Calculated properties

| Crystal | Symmetry | System | Functional | Electron band mass [mₑ] |
|---|---|---|---|---|
| Zr3Si3N8 | P-6 | fixed Ge3Si3N8 cell | PBE | 0.47 |
| Mg2AsBr | R-3m | - | PBE | 0.28 |